Computed values

Formula, Space group, Case, Functional, Remark, Result
Ag2TeS3, Cc, "(010) surface, ending in S over Ag and S", r²SCAN, -, theoretical gap at face 1.58 eV
Nb5Se4, I4/m, dilute-limit Si incorporation, r²SCAN, it replaces Se, heat of solution at saturation 1.16 eV; change of volume -0.9 Å³ per solute atom